First-principles data

| Compound | Space group | Case | Functional | Remark | Result |
|---|---|---|---|---|---|
| Ge(100)-(2×1), with one OH and one H on each dimer, and every OH on the same side of the row | - | surface Ge atom (bonded to H and 2 Ge, and to O of the adsorbate; 1.5 Å below the adsorbate-free surface's top heavy atom) beside reacted O2 (inserted into a surface Ge-Ge bond), coverage 0.78 per nm² | PBEsol ΔSCF on r2SCAN+rVV10 geometries | a 3p hole stands in for the 3d one; other products may be lower | core-level Ge 3d5/2 binding energy (from the vacuum level of the adsorbate-free surface, calibrated to one measured line) 34.44 eV; core-level Ge 3d5/2 binding-energy shift (relative to the substrate's own line) 0.57 eV |
| Ga atom dissolved interstitially in amorphous HfO2 | - | for q = 0, averaged over cells with only the lowest-energy site of each counted | PBEsol on r2SCAN geometries | not checked against measurements; a learned potential made the glass; charge or spin leaves the guest in some cells; the glass settled further in some cells; this method may prefer other sites | solution energy (against bulk Ga) 1.94 eV; solution energy (against a free Ga atom) -1.13 eV |
| the transition state of the gas-phase silylation MoBr4 + Si2Cl6 → Mo(SiCl3)Br3 + SiBrCl3 | - | triplet path | ωB97X-D3(BJ) | - | net spin population on the first reactant's atoms 1.82 |
| CH3NCH2 adsorbed on Co/Si-terminated CoSi2(110) | - | - | rev-vdW-DF2 | - | zero-point energy change on adsorption 0.06 eV; net Bader charge on the adsorbate -1.27 e; work function change on adsorption (one adsorbate per 1.21 nm²) -0.46 eV; highest harmonic wavenumber of the adsorbate 3010 cm-1 |
| parallel bilayer of Bi2SeTe2 sliding from AbCaB CaBcA to AbCaB AbCaB stacking | - | atomic planes listed from the bottom, A/B/C for anions and a/b/c for cations | r2SCAN+rVV10 | not checked against measurements | interlayer binding energy (in AbCaB CaBcA stacking) 18.37 meV/Å²; sliding barrier (out of AbCaB CaBcA stacking) 32.64 meV per unit cell; sliding barrier per area (out of AbCaB CaBcA stacking) 2.052 meV/Å²; sliding barrier (out of AbCaB AbCaB stacking) 16.47 meV per unit cell; peak interlayer shear stress (out of AbCaB CaBcA stacking) 405 MPa |
| bare Ru(10-10) following iodine adsorption, 1.1 × 10¹⁴ cm⁻² I added | - | reaction HI(g) → I(surface) + 1/2 H2(g), 0.92 nm² supercell | r2SCAN+rVV10 | this method missed its lab check; r2SCAN+rVV10's magnetism here may be an artefact | mean reaction energy (from zero up to this coverage) -2.54 eV |
| a-In–Ga–Zn–O with cation ratio In:Ga:Zn = 1:4:1 | - | hydroxyl's O at interstitial H (charge +1) | HSE06 ΔSCF on r2SCAN geometries | a learned potential made the glass; without the cell's charged background, about 0.2 eV higher per unit of positive charge; some sites include a lasting rearrangement of the glass | core-level O 1s binding-energy shift (relative to its element's mean in the defect-free film, mean over 32 sites) 1.41 eV; core-level O 1s binding-energy shift (relative to its element's mean in the defect-free film, lowest of 32 sites) 0.57 eV; core-level O 1s binding-energy shift (relative to its element's mean in the defect-free film, highest of 32 sites) 2.21 eV; core-level O 1s binding-energy shift (relative to its element's mean in the defect-free film, mean over the 7 sites where it's bonded to 2 Ga) 1.50 eV; core-level O 1s binding-energy shift (relative to its element's mean in the defect-free film, mean over the 6 sites where it's bonded to 1 Ga and 1 Zn) 1.45 eV; core-level O 1s binding-energy shift (relative to its element's mean in the defect-free film, mean over the 6 sites where it's bonded to 1 In and 1 Ga) 1.36 eV |
| perovskite BaTiO3 with 4 K for Ba and 4 Ta for Ti in 8 formula units | - | one quasi-random cell, stress-free | HSE06 on r2SCAN+rVV10 geometries | not checked against measurements | energy relative to 0.5 perovskite BaTiO3 + 0.5 perovskite KTaO3 55.3 meV per formula unit |
| a Ge dangling bond (backed by two Ge and one O) near the interface of GeO2 on Ge(001) | - | 0.9 Å into the Ge from interface 1, total charge 0, reaction: Ge• + NH3 → Ge-NH2 + H | r2SCAN | one path at one site in one model; the bonds that change differ from those named; the released atom ends up bonded, not free; not checked against measurements | energy of the initial state relative to the neutral dangling bond alone and NH3 in the gas -0.80 eV; energy of the transition state relative to the neutral dangling bond alone and NH3 in the gas 0.80 eV; energy of the final state relative to the neutral dangling bond alone and NH3 in the gas 0.62 eV |
| hydroxylated monoclinic HfO2(001), with 7.6 bridging OH per nm² | - | C atom (bonded to O and 2 C, and to O of the surface) of intact adsorbed hexafluoroacetylacetone (enol), coverage 0.95 per nm² | HSE06 ΔSCF on r2SCAN+rVV10 geometries | not checked against measurements; at best metastable, as a reacted form is lower | core-level C 1s binding-energy shift (relative to C bonded to O and 2 C in gaseous Hhfac, 1.23, 1.43 and 1.54 Å from its heavy neighbours) -0.41 eV |
| amorphous InGaZnO4 with 6.9 OH per nm² | - | band of the antisymmetric Si-Cl stretch of Cl bonded to Si (3 modes per cell) at the reacting site before the step O-Si(SiCl3)Cl2* + H2O → O-Si(SiCl3)Cl(OH)* + HCl (earlier: Si2Cl6 binds at O-H and loses Cl as HCl; SiCl3 = trichlorosilyl), 1.2 nm² cell | PBEsol | one small patch, and a learned potential made the glass | mean length of the stretching bonds 2.053 Å |
| atomic Cl adsorbed on Si-terminated NbSi2(10-12) precovered with 5.2 Cl per nm² | - | supercell area of 1.53 nm² | optB88-vdW//rev-vdW-DF2 | the same calculation in rev-vdW-DF2 missed its lab check on clean surfaces | adsorption energy (negative if bound) -3.48 eV; change in adsorption energy from the clean surface (positive if weaker) 0.19 eV |
| the aqueous cleavage of the Sc-N bond of ScCl2(H2O)-NHSc(OH)2(H2O) (a cluster model of ScN) by HF with H3O⁺ | - | 3 further explicit waters, etchant at 1 mol/L, its parts already together, a path on which the metal first binds the new group | r2SCAN-D4/SMD//B3LYP-D4 | this method missed its lab check; a structure keeps a stray imaginary mode; rough, as its top isn't a saddle; the metal has fewer neighbors than in many solids, so may react far more easily than its film; the metal may hold too few waters; ωB97M-V's barriers on metals are below measured ones; forms with a further bridge, which can be much lower, were left out | Gibbs energy barrier at 25 °C (largest rise from the reactants or any minimum reached first) 62.0 kJ/mol; log10 of the Eyring rate per bond in s⁻¹ (25 °C, 1 mol/L of preassociated etchant) 1.9 |
| gaseous B(iPr)3 | - | name: triisopropylborane | G0W0@ωB97X-D3(BJ)//ωB97X-D3(BJ) | not checked against measurements | binding energy of occupied level 14 (counted from the highest, with levels of like energy grouped) 22.2 eV; binding energy of occupied level 15 (counted from the highest, with levels of like energy grouped) 24.4 eV; binding energy of occupied level 16 (counted from the highest, with levels of like energy grouped) 25.0 eV |
| amorphous In-Ga-Zn oxide (In:Ga:Zn = 2:3:1) | - | O atom (bonded to 2 In and 1 Ga at 1.84 to 2.17 Å), defect-free, quenched sample 8 | r2SCAN with semicore states | such values missed their lab check; a learned potential made the glass | quadrupole coupling C_Q of ¹⁷O 6.39 MHz |
| NiCp(NO) adsorbed on Ni-terminated δ-Ni2Si(100) (axes b < a < c) precovered with 15.3 Si per nm² | - | supercell area of 1.05 nm² | RPBE//rev-vdW-DF2 | the same calculation in rev-vdW-DF2 missed its lab check on clean surfaces; an adsorbate's ring lies on the surface, and has nearly left its metal; it binds differently on the clean surface | change in adsorption energy from the clean surface (positive if weaker) 0.32 eV |
| wurtzite ZnO alloyed with Li and B at 8.33% and 8.33% of the cation sites, respectively | - | zero pressure, one Zn40Li4B4O48 SQS | r2SCAN+rVV10 | - | mean bond length of Zn 1.956 Å |
| WSe2 (monolayer) | - | one impact of a neutral 15 eV Ar atom, along the surface normal, projectile path 0.51 Å from Se at the top and 1.48 Å from W 1.7 Å down from the top, 0 K slab, depths from the highest atom of the host, negative above it | r2SCAN molecular dynamics | one trajectory, not a mean | distance from the projectile to its nearest atom (at 1.3 fs) 3.87 Å; distance from the projectile to its nearest atom (at 8.9 fs) 3.23 Å; distance from the projectile to its nearest atom (at 16.6 fs) 2.60 Å; distance from the projectile to its nearest atom (at 24.9 fs) 2.01 Å; distance from the projectile to its nearest atom (at 31.3 fs) 1.78 Å; distance from the projectile to its nearest atom (at 40.8 fs) 2.06 Å |
| the gas-phase dissociative ionization e⁻ + Cu(thd)2 → Cu(thd) + thd⁺ (rearranged) + 2 e⁻ | - | thd: 2,2,6,6-tetramethyl-3,5-heptanedionato | B2GP-PLYP-D3(BJ)//ωB97X-D3(BJ) | not checked against measurements | thermochemical threshold energy at 0 K 8.79 eV |
| Si(100)-(2×1), with one NH2 and one H on each dimer, and every NH2 on the same side of the row | - | band of the Si-N stretch of NH2 bonded to Si (2 modes per cell) at the reacting site before the step N-H* + Hf(NEtMe)4 → N-Hf(NEtMe)3* + HNEtMe, 1.2 nm² cell | rev-vdW-DF2 | - | mean length of the stretching bonds 1.758 Å |
| NiAl | Pm-3m | interstitial I, most stable site, I takes a site of Al and pushes that atom out, I next to 9 Ni and 6 Al, one Al atom moved from its own site to a site of Ni, host Ni displaced off the lattice sites | r2SCAN | - | vibrational energy ħω of I in the fixed host (lowest of three modes) 14 meV; vibrational energy ħω of I in the fixed host (middle of three modes) 16 meV; vibrational energy ħω of I in the fixed host (highest of three modes) 16 meV |
| Al2O3 on InGa3Zn2O8 (both amorphous) | - | N on O's site with added H (charge +4; spin moment 2 μB; 0.4 Å into the amorphous InGa3Zn2O8 from the interface; nearest its centre are O at 1.3 Å, Al at 1.9 Å and O at 1.9 Å) in a stack | PBEsol on HSE06 geometries | atoms' shifts narrowly missed their lab check; one small model of the interface; includes a wider rearrangement of the stack; an unsure alignment | initial-state O 1s binding-energy shift caused by the defect (one atom 2.9 Å from the defect's centre) 1.11 eV; initial-state O 1s binding-energy shift caused by the defect (one atom 3.1 Å from the defect's centre) 0.61 eV; initial-state Zn 2p binding-energy shift caused by the defect (one atom 3.2 Å from the defect's centre) 0.77 eV; initial-state O 1s binding-energy shift caused by the defect (one atom 3.3 Å from the defect's centre) 0.70 eV; initial-state O 1s binding-energy shift caused by the defect (one atom 3.6 Å from the defect's centre) 0.67 eV; initial-state Ga 2p binding-energy shift caused by the defect (one atom 3.6 Å from the defect's centre) 0.34 eV |
| β-phase Si3N4 (0001) surface with areal densities of 6.0 NH2/nm² and 6.0 NH/nm² | - | band of the free N-H stretch of hydrogen-bonded NH2 bonded to Hf and Si (the higher in wavenumber of 2 such; one mode per cell) at the reacting site before the step N-H* + N-Hf(NH2)3* → (N)2Hf(NH2)2* + NH3 (earlier: HfCl4 binds at N-H and loses Cl as HCl, then NH3 replaces the grafted group's Cl with NH2, releasing HCl (three times)), 1.5 nm² surface cell | rev-vdW-DF2 | - | mean length of the stretching bonds 1.021 Å |
| surface reaction H2O2_ads → OOH_ads + H_ads on Mo(110) with 12.5 × 10¹⁴ cm⁻² of preadsorbed CO | - | supercell area of 1.12 nm² | harmonic transition-state theory on RPBE//rev-vdW-DF2 | the barrier may be far too high, as the path may not begin at the reactant's lowest pose; any barrier to entering the layer is left out; only an estimate, as no saddle converged; may be too fast, as any rise to the separated fragments isn't counted; a reactant or product has no intact minimum | log10 of the reaction probability per collision from the gas (300 °C, if the layer doesn't block it) -17.5 |